Calculations on Sillén-type BaBiBrO₂ with r²SCAN+rVV10 yield a formation energy of -2.19 eV/atom.

Calculations on CeF₆Li₂ (space group No. 162) with r2SCAN yield a formation energy of -3.63 eV/atom.

When SbF3 (orthorhombic, Ama2) is measured, the formation enthalpy is -915.5 kJ/mol (298 K). Calculations on Swarts reagent (SbF₃) (space group No. 221) with r²SCAN+rVV10 yield a formation energy of -2.30 eV/atom.

Experimentally, FeO (wuestite, Fm-3m) has a formation enthalpy of -272.04 kJ/mol (298.15 K). Calculations on iron monoxide (FeO) (space group No. 2) with r²SCAN+U yield a formation energy of -1.41 eV/atom.

Calculations on Cu₂OsScZr₂ (space group No. 123) with r2SCAN yield a formation energy of -0.32 eV/atom.

As measured, BeCO3 (phase not stated) has a formation enthalpy of -234.6 kcal/mol (298 K). With r²SCAN0, we obtain for BeCO3 (space group R3) a formation energy of -1.94 eV/atom.

With r2SCAN, we obtain for SnSr₂ (space group No. 225) a formation energy of -0.74 eV/atom.

With r²SCAN+U, we obtain for CrMnO₃ (space group No. 73) a formation energy of -2.19 eV/atom.

With r2SCAN, we obtain for As₃Hg₂Li₅Se₁₂ (space group No. 81) a formation energy of -0.50 eV/atom.

Calculations on NaMn2AsTe (space group P21/m) with r²SCAN+rVV10 yield a formation energy of -0.64 eV/atom.

With r²SCAN+D4, we obtain for PtSeI (space group P2/m) a formation energy of -0.20 eV/atom.

As measured, MnO2 (phase not stated) has a formation enthalpy of -520.3 kJ/mol (298 K). With PBE, we obtain for manganese(IV) oxide (MnO₂) (space group No. 10) a formation energy of -1.63 eV/atom.

With r2SCAN, we obtain for FrMo₃O₈ (space group No. 164) a formation energy of -2.14 eV/atom.

With PBE, we obtain for N₂Sr₂Zn (space group No. 139) a formation energy of -0.56 eV/atom.

With r2SCAN, we obtain for HfRe2 (space group P63/mmc) a formation energy of -0.44 eV/atom.

Calculations on FeLiO₈W₂ (space group No. 15) with r²SCAN+U yield a formation energy of -2.17 eV/atom.